compound  space group  functional  remark  KPb2–KP2 mixing energy (Fd-3m endmembers as reference) [meV atom⁻¹]
K2PbP3  R-3m  r²SCAN+rVV10  doubtful: it includes the strain energy of another functional's geometry  -31.09
KPbP  Imma  LDA  doubtful: the cell and its end members may not have kept one structure  -15.85